DFT results

At the transition-state theory on rev-vdW-DF2//r2SCAN+rVV10 level, the reaction O-H* + MoCl5 → O-MoCl4* + HCl at a full inhibitor layer of tris(dimethylamino)(methyl)silane (bound by SiMe(NMe2)3 + H* → SiC5H15N2* + C2H7N; 1.4 per nm²) on OH-terminated amorphous SiO2 (4.1 OH nm⁻²) (at a gas pressure of 10 Pa, in a 1.45 nm² simulation cell) (remark: not checked against measurements; from a constrained structure, not a true saddle; one patch of a glass that a learned potential made; the adsorbed precursor is ionized, so this holds only at about one per cell; the slab has a lower form; with estimated vibrations) shows a Arrhenius activation energy of the reaction from the adsorbed state (400 °C) of 0.64 eV and a log10 of the rate constant of the reaction from the adsorbed state in s⁻¹ (400 °C) of 7.4.
According to transition-state theory on optB88-vdW//r2SCAN+rVV10, the reaction N-H* + Ru(tmm)(CO)3 → N-Ru(CO)3(tmm·H)* (Ru(tmm)(CO)3 = tricarbonyl(trimethylenemethane)ruthenium) at a full inhibitor layer of benzotriazole (bound by benzotriazole + NH2* → C6H4N3* + NH3; 3.4 per nm²) on amorphous Si3N4 with 4.3 NH2 and 4.3 NH per nm² (1.16 nm² cell, gas at 10 Pa) (remark: not checked against measurements; a higher saddle may lie on the way; from a constrained structure, not a true saddle; its edge-sharing tetrahedra may be unusually reactive; one patch of a glass that a learned potential made; the slab has a lower form; the true top may be higher; with estimated vibrations) has a Arrhenius activation energy of the reaction from the adsorbed state (250 °C) of 2.84 eV, a log10 of the rate constant of the reaction from the adsorbed state in s⁻¹ (250 °C) of -14.2, a log10 of the reverse rate constant in s⁻¹ (250 °C) of 7.2 and a log10 of the forward rate per site in s⁻¹, ignoring the reverse reaction (250 °C) of -21.1.
At the transition-state theory on optB88-vdW//r2SCAN+rVV10 level, the reaction Hf(NMe2)4 → C8H23HfN4* + H* (by C-H scission; Hf(NMe2)4 = tetrakis(dimethylamido)hafnium) at a full inhibitor layer of 3-hexyne (bound by hexyne → C6H9* + ½ H2; 3.2 per nm²), less one molecule per cell, on clean (0001) surface of ruthenium (at a gas pressure of 10 Pa, in a 1.57 nm² simulation cell) (remark: not checked against measurements; with estimated vibrations) shows a Arrhenius activation energy of the reaction from the adsorbed state (250 °C) of 0.90 eV, a log10 of the rate constant of the reaction from the adsorbed state in s⁻¹ (250 °C) of 0.0, a log10 of the reverse rate constant in s⁻¹ (250 °C) of 8.9 and a log10 of the reaction probability per collision (250 °C) of -12.1.